Computed values

## F-terminated Ge(100)-(2×1) (one F per dimer atom), etch step (*Ge)2GeF2 + H2O(g) → (*Ge)GeF2(OH) + *GeH (H2O breaking the Ge-Ge back bond; once the site has reacted with 1 F2), computational cell spanning 1.28 nm² in the surface plane
HSE06-D3(BJ)//r2SCAN+rVV10 results
remark: not checked against measurements
adsorption energy before reaction (negative if bound): -0.67 eV
reaction energy (from the separated reactants to the product): 0.21 eV
reaction energy (from the separated reactants to the product, at the best site found): 0.15 eV

## (10-10) α-quartz SiO$_{2}$ bearing 7.6 vicinal OH groups per nm², etch step (*O)Si(OH)3 + H2O(g) → *OH + Si(OH)4(g) (H2O breaking the last Si-O back bond, with a neighbouring group of the surface as the proton's relay; once the site has reacted with 2 H2O), computational cell spanning 1.31 nm² in the surface plane
HSE06-D3(BJ)//r2SCAN+rVV10 with a CCSD(T) cluster correction results
remark: not checked against measurements
adsorption energy before reaction (negative if bound): -0.73 eV
reaction energy (from the separated reactants to the separated products): 0.89 eV
reaction energy (from the separated reactants to the adsorbed products, before desorption): -0.20 eV
desorption energy of the gaseous product: 1.09 eV

## Si(100)-p(2×2), bare, with buckled dimers, reaction ZrCp(NMe2)3 → Zr(C5H5)(NMe2)2* + NMe2* (dissociative adsorption), calculated in a cell of 1.18 square nanometers
rev-vdW-DF2//r2SCAN+rVV10 results
remark: not checked against measurements
adsorption energy before reaction (negative if bound): -3.31 eV
reaction energy (from the separated reactants to the product): -3.63 eV
reaction energy (from the separated reactants to the product, at the best site found): -4.66 eV

## amorphous Si2N2O with 1.7 NH2, 3.4 OH and 3.4 NH per nm², etch step (*NH)2(*O)SiF + HF(g) → (*NH)(*O)SiF2 + *NH2 (HF breaking the Si-N back bond, with a neighbouring group of the surface as the proton's relay), at a site where one Si atom starts bonded to F at 1.59, O at 1.64, N at 1.69, N at 1.71 Å, 1.18 nm² cell
RPBE//r2SCAN+rVV10 results
remark: not checked against measurements; one patch of a glass that a learned potential made; one site of one small amorphous model; the surface is metastable, as it has a lower form
adsorption energy before reaction (negative if bound): -0.55 eV

## β-Si$_{3}$N$_{4}$(0001) with OH and NH coverages of 6.0 and 6.0 nm⁻², etch step (*N)2(*NH)SiF + HCl(g) → (*N)2SiClF···*NH2 (HCl adding across the Si-N back bond (to *NH)), computational cell spanning 1.50 nm² in the surface plane
HSE06-D3(BJ)//r2SCAN+rVV10 results
remark: not checked against measurements; the surface is metastable, as it has a lower form
adsorption energy before reaction (negative if bound): -0.36 eV

## hydroxylated wurtzite-structure ZnO(10-10) slab with 3.0 on-top OH, 3.0 bridging OH and 3.0 H$_{2}$O per nm², reaction O-H* + GaMe3 → O-GaMe2* + CH4 (first ligand exchange), cell cross-section 1.34 nm² parallel to the surface
HSE06-D3(BJ)//r2SCAN+rVV10 results
remark: not checked against measurements
adsorption energy before reaction (negative if bound): -0.99 eV
reaction energy (from the separated reactants to the separated products): -2.08 eV
reaction energy (from the separated reactants to the adsorbed products, before desorption): -2.30 eV
desorption energy of the gaseous product: 0.23 eV

## hydroxylated anatase TiO$_{2}$(001) with 4.7 terminal OH/nm², etch step *Ti + *OH + HF(g) → *Ti-F + H2O(g) (HF turning OH into H2O), simulation cell with a 1.28 nm² cross-section parallel to the surface
ωB97M-V//r2SCAN+rVV10 results
remark: not checked against measurements
adsorption energy before reaction (negative if bound): -0.63 eV
reaction energy (from the separated reactants to the separated products, at the best site found): -0.46 eV
reaction energy (from the separated reactants to the adsorbed products, before desorption): -0.26 eV

## surface-chlorinated monoclinic HfO$_{2}$(-111) (Cl coverage: 9.2 atoms/nm²), ligand transfer Cl* + Htfac → tfac* + HCl (tfac = trifluoroacetylacetonate), which hands tfac to a top Hf atom (originally bonded to 4 O and 3 Cl), simulation cell with a 1.31 nm² cross-section parallel to the surface
HSE06-D3(BJ)//r2SCAN+rVV10 results
remark: not checked against measurements; includes the strain of a crowded layer
adsorption energy before reaction (negative if bound): -0.58 eV

## diamond(100)-(2×1), with one H on each dimer atom, etch step (*C)2(*CH)CH + OH(g) → (*C)2(*CH)C• + H2O(g) (OH• taking H), 1.01 nm² cell
RPBE//r2SCAN+rVV10 results
remark: not checked against measurements
adsorption energy before reaction (negative if bound): -0.31 eV
reaction energy (from the separated reactants to the separated products): -0.78 eV
reaction energy (from the separated reactants to the adsorbed products, before desorption): -0.88 eV
desorption energy of the gaseous product: 0.10 eV

## fluorinated alpha-Al$_{2}$O$_{3}$(0001), 10.2 F/nm², ligand transfer F* + Al(CH3)3 → CH3* + AlF(CH3)2, which hands CH3 to a top Al atom (originally bonded to 2 O and 2 F; already with 1 CH3 in place of as many F), simulation cell with a 1.37 nm² cross-section parallel to the surface
r2SCAN+rVV10 results
remark: not checked against measurements; the starting surface has a lower form
adsorption energy before reaction (negative if bound): -1.40 eV

## fluorinated (111)-oriented slab of bixbyite In$_{2}$O$_{3}$ with 3.4 × 10¹⁴ fluorine atoms per cm², ligand transfer F* + Zn(CH3)2 → CH3* + ZnF(CH3), which hands CH3 to a top In atom (originally bonded to 3 O and 3 F), simulation cell with a 1.78 nm² cross-section parallel to the surface
r2SCAN+rVV10 results
remark: not checked against measurements; the reagent may bind far more strongly at the surface's O
adsorption energy before reaction (negative if bound): -0.95 eV

## Si0.5Ge0.5(100)-(2×1), with one H on each dimer atom, etch step (*GeH)(*Si)2Si(OH) + H2O(g) → (*GeH)(*Si)Si(OH)2 + *SiH (H2O breaking the Si-Si back bond), at the Si that starts bonded to O at 1.66, Si at 2.35, Si at 2.36 and Ge at 2.47 Å, whose 2.36 Å bond breaks, 1.22 nm² cell
r2SCAN+rVV10 results
remark: not checked against measurements; one random arrangement of the alloy
adsorption energy before reaction (negative if bound): -0.51 eV
reaction energy (from the separated reactants to the product): -0.50 eV